First-principles data

HSE gives a (10-10) slab of zirconium germanide Zr2Ge in P-62m, #189 (19.2 Å film) a workfunction of 3.61 eV.
TM gives the (110) surface of SrCaAg in C2/m (12.1 Å film) a workfunction of 2.56 eV.
HSE gives intermetallic CrIr(100) in Pmma, #51 (12.5 Å film) a workfunction of 4.88 eV.
HSE predicts that Ba6NO3F2(010) in C2/m, #12 (11.7 Å film) has a workfunction of 2.37 eV.